DFT results

Within HSE06, a substitutional Sn impurity at the Ga site adjacent to a Ga vacancy in wurtzite GaN (P63mc) (charge +1, spin 3/2, about Cs symmetry, nucleus: Ga with 4 N at 1.93 to 1.95 Å, 1.93 Å from the atom with the most spin, mean of 2 alike, the higher in isotropic coupling's size of 2 such) (remark: the ground state is unsure; the isotropic part lacks core polarization) is found to have a principal ⁶⁹Ga hyperfine value (smallest in size) of -34.5 MHz, a principal ⁶⁹Ga hyperfine value (middle in size) of -35.0 MHz and a principal ⁶⁹Ga hyperfine value (largest in size) of -35.6 MHz.
Within HSE06, a substitutional Fe impurity at the Ga site adjacent to a substitutional Si impurity at the Ga site in monoclinic Ga2O3 (charge +1, spin 5/2, on the Ga site with 4 O at a mean 1.84 Å and the Ga site with 6 O at a mean 2.00 Å, about Cs symmetry, nucleus: Ga with 4 O at 1.83 to 1.87 Å, 3.34 Å from the atom with the most spin, mean of 2 alike) (remark: the isotropic part lacks core polarization) is found to have a principal ⁶⁹Ga hyperfine value (smallest in size) of 2.91 MHz, a principal ⁶⁹Ga hyperfine value (middle in size) of 3.40 MHz and a principal ⁶⁹Ga hyperfine value (largest in size) of 5.37 MHz.
A substitutional C impurity at the As site adjacent to an As vacancy in cubic GaAs (charge +1, spin 1/2, about Cs symmetry, nucleus: Ga with 3 As at 2.41 Å, 4.27 Å from the atom with the most spin, mean of 2 alike) was studied in HSE06 (remark: this charge is never the stable one; the isotropic part lacks core polarization), where its principal ⁶⁹Ga hyperfine value (smallest in size) equals 11.3 MHz, its principal ⁶⁹Ga hyperfine value (middle in size) equals 11.7 MHz and its principal ⁶⁹Ga hyperfine value (largest in size) equals 67.8 MHz.
A substitutional Hf impurity at the Ga site in zincblende GaP (charge 0, spin 1/2, about D2 symmetry, nucleus: Ga with 4 P at 2.35 to 2.36 Å, 7.74 Å from the atom with the most spin, mean of 4 alike) was studied in HSE06 (remark: the isotropic part lacks core polarization), where its principal ⁶⁹Ga hyperfine value (smallest in size) equals 9.02 MHz, its principal ⁶⁹Ga hyperfine value (middle in size) equals 9.11 MHz and its principal ⁶⁹Ga hyperfine value (largest in size) equals 10.2 MHz.